## La<sub>3</sub>PdZn (C2/m)
HSE06 results
density of states N(E) averaged over approximately E<sub>F</sub> ± 0.2 eV: 0.720 states/eV per atom

## Zr2Ti2C3N (R-3m), (11-20) surface, 6.3 Å film
r²SCAN results
density of states N(E) averaged over approximately E<sub>F</sub> ± 0.2 eV: 0.427 states/eV per atom

## TiNb3C2As2 (P3m1)
OFR2 results
density of states N(E) averaged over approximately E<sub>F</sub> ± 0.2 eV: 0.283 states/eV per atom

## LaZn<sub>3</sub>Si (I4mm)
r²SCAN+SOC results
density of states N(E) averaged over approximately E<sub>F</sub> ± 0.2 eV: 0.259 states/eV per atom

## (100) VNi<sub>2</sub>Ga surface (I4/mmm), d<sub>slab</sub> = 3.9 Å
MGGAC results
density of states N(E) averaged over approximately E<sub>F</sub> ± 0.2 eV: 0.770 states/eV per atom

## (100) Y<sub>2</sub>Ni<sub>2</sub>Ga surface (Immm), d<sub>slab</sub> = 8.3 Å
r²SCAN results
density of states N(E) averaged over approximately E<sub>F</sub> ± 0.2 eV: 0.777 states/eV per atom

## Zr3Ti2Ag (P4/mmm), (110) surface, 6.5 Å film
r²SCAN results
remark: doubtful
density of states N(E) averaged over approximately E<sub>F</sub> ± 0.2 eV: 1.405 states/eV per atom

## W3GeSi5 (I4mm), (110) surface, 4.6 Å film
PBEsol results
density of states N(E) averaged over approximately E<sub>F</sub> ± 0.2 eV: 0.796 states/eV per atom

## Ta3Ge2 (P4/mbm), (100) surface, 6.8 Å film
HSE03 results
density of states N(E) averaged over approximately E<sub>F</sub> ± 0.2 eV: 0.757 states/eV per atom

## (100) ZrRhAu surface (I4mm), d<sub>slab</sub> = 8.5 Å
r²SCAN results
density of states N(E) averaged over approximately E<sub>F</sub> ± 0.2 eV: 0.597 states/eV per atom

## TaW<sub>2</sub>S<sub>3</sub>Se<sub>3</sub> (Cm), 2D form, 2-layer
HSE06+D3(BJ) results
density of states N(E) averaged over approximately E<sub>F</sub> ± 0.2 eV: 0.241 states/eV per atom

## (110) NiBiO<sub>4</sub> surface (I4<sub>1</sub>md), d<sub>slab</sub> = 7.1 Å
PBEsol results
density of states N(E) averaged over approximately E<sub>F</sub> ± 0.2 eV: 0.352 states/eV per atom
electron spin polarization in an energy window around E<sub>F</sub>: -60.90 %
maximum atom-resolved spin moment: 0.451 μ_B

## Fe<sub>4</sub>ZnGa (C2/m)
r²SCAN+SOC results
density of states N(E) averaged over approximately E<sub>F</sub> ± 0.2 eV: 0.332 states/eV per atom
maximum atom-resolved spin moment: 2.540 μ_B
magnitude of the largest atomic orbital magnetic moment: 0.044 μ_B

## (11-20) Mn<sub>2</sub>IrN surface (P-6m2), d<sub>slab</sub> = 4.0 Å
r²SCAN results
remark: doubtful: the cells may be in different spin or electronic states, so their differences needn't come from the stated change
density of states N(E) averaged over approximately E<sub>F</sub> ± 0.2 eV: 0.530 states/eV per atom
electron spin polarization in an energy window around E<sub>F</sub>: -2.37 %

## (001) ordered Zr<sub>0.5</sub>Ti<sub>0.5</sub>N surface (I4<sub>1</sub>/amd), d<sub>slab</sub> = 6.6 Å
PBEsol results
density of states N(E) averaged over approximately E<sub>F</sub> ± 0.2 eV: 0.433 states/eV per atom

## (101) TaRu<sub>5</sub>Si<sub>4</sub> surface (P4/mmm), d<sub>slab</sub> = 8.6 Å
PBEsol results
remark: doubtful
density of states N(E) averaged over approximately E<sub>F</sub> ± 0.2 eV: 0.509 states/eV per atom